{"compound": "TaNbC₂", "space_group": "R-3m, No. 166", "method": "r2SCAN", "DOS near E_F (about ±0.2 eV) [states/eV per atom]": 0.333, "Fermi-surface average of v_F [10⁵ m/s]": 7.699}